Simulation summary

| Formula | Symmetry | Theory | Density of states at the Fermi level [per eV per atom] |
|---|---|---|---|
| NiCu2Au | I-4m2 | DFT-r2SCAN | 0.47 |